Calculated properties

RPBE at r2SCAN's lattice predicts that N on O's site in β-Ga2O3 (C2/m) (charge 0, at a 3-fold site of O, Cs symmetry) has a mean separation of the defect's nitrogen atom from 3 neighbouring gallium atoms of 1.899 angstrom.